| Compound | Symmetry | Case | Method | Result |
|---|---|---|---|---|
| Ga2In2SSe3 | R3m | (0001) plane strained biaxially by -1.6% | PBE+D3(BJ) | volume 25.4 Å³/atom |
| Zn2SrN2 | P2/m | uniaxially strained by -0.8% along [100] | r²SCAN | longest distance from Sr to its first shell of neighbours 3.412 Å; mean transverse strain 0.229 % |
| Cr3NaN | P-4m2 | - | PBEsol | volume 12.6 Å³/atom |
| Li2SbNbO6 | R-3 | - | PBEsol | elastic constant C13 105.0 GPa; elastic constant C33 265.9 GPa; elastic constant C44 116.4 GPa; Poisson's ratio (Hill average) 0.225; longitudinal speed of sound in a polycrystal 7.404 km/s; transverse speed of sound in a polycrystal 4.412 km/s |
| Zn3Mg4O7 | R-3m | uniaxially strained by -1.5% along [1-100] | r²SCAN | mean electron mass 0.39 m_e |
| Hg6S3Se2Te | P3m1 | using the Cd6S3Se2Te cell parameters | PBE | mean distance to the nearest neighbour 2.623 Å; mean distance from the Hg site to its 4 nearest neighbours 2.662 Å |
| HfLi8O6 | R-3 | using the Li8CeO6 cell parameters | HSE06 | theoretical smallest direct gap 6.646 eV |
| GaAl2 | P-3m1 | +3% uniaxial strain along [0001] | PET-OMAD-S (machine-learned potential) | energy relative to the unstrained cell 2.992 meV/atom; uniaxial stress, positive in tension 1.897 GPa |
| Ni3Pt2CoSi6 | P4mm | (001) plane strained biaxially by +1%, remaining dimensions unchanged | LDA (VWN) | theoretical band gap 0.00 eV |
| MgSnN2 | P3m1 | at 12 GPa | MACE-MPA-0 (machine-learned potential) | volume 13.3 Å³/atom |
| Eu2STe | P4/mmm | - | PBEsol+U | largest spin moment on one atom 6.739 μB |
| FeBr3 | R-3 | -1.2% biaxial strain in the (0001) plane | HSE03 | net moment 0.00 μB/atom |